MnMg14SrO16 [Pmmm] was studied in r2SCAN+U shifted to the HSE06 gap, where its refractive index n along [100] at λ = 589 nm equals 1.78, its index of refraction along b at a wavelength of 589 nm equals 1.76 and its refractive index along the c axis at 589 nm equals 1.76.